r²SCAN predicts that Sr2ZnGa4Al3 [P-4m2] has a reflectance (450 nm) of 60 %, a reflectance (550 nm) of 58 %, a reflectance (633 nm) of 54 % and a reflectance (650 nm) of 53 %.